Computed values

According to DFT-r2SCAN, interstitial C at the Σ7 (321)[-111] symmetric tilt grain boundary in bcc W (one C atom per 0.38 nm² of GB area, tension normal to the GB at 0 K, lateral lattice parameters fixed, 60-site bicrystal, minimum width 5.5 Å, GB spacing 13 Å, strain relative to the length of the clean bicrystal) has a distance between the C-W neighbours that the load stretches most (at the highest stress) of 3.50 Å, a radius of the largest empty sphere at the stress maximum, to the nearest atomic centre of 2.4 angstrom and a greatest lateral slip between neighboring atoms at the critical strain (peak stress) of 0.5 angstrom.